First-principles data

MACE-MPA-0 (machine-learned potential) run on TiNbMo5 [No. 42], uniaxially strained by +1% along [010], zero transverse strain finished: strain energy Es = 1.736 meV/atom, uniaxial stress (tension positive) = 3.407 GPa
MEAM (force field) run on β-NiMn, +0.5% equibiaxial strain in (001) finished: strain energy Es = -0.487 meV/atom, direction-averaged in-plane stress σip (positive for tension) = -1.176 GPa